| compound | symmetry | experiment | method | result |
|---|---|---|---|---|
| Pd2AuSn6 | Immm | - | r²SCAN | volume 24 Å³/atom |
| SnHgLu | P-62m | - | r²SCAN | volume 25 Å³/atom |
| elpasolite LuNaCs2Br6 | Fm-3m | LuNaCs2Br6 (Fm-3m): density = 4.3 g/cm³ (Ce-doped) | HSE | calculated least direct gap 5.54 eV; density 4.26 g/cm³; energy above competing phases -17 meV/atom |
| Au5Mg3Gd2 | R-3m | - | r²SCAN+rVV10 | shear modulus 27.1 GPa; Young's modulus 73.6 GPa |